Simulation summary

Within rev-vdW-DF2//r²SCAN+rVV10, benzene adsorbed on amorphous SiO2 with 4.1 Si-CH3 per nm² (coverage 0.69 per nm², intact) (remark: not checked against measurements; one small patch, and a learned potential made the glass) is found to have an adsorption energy (negative if bound) of -0.54 eV.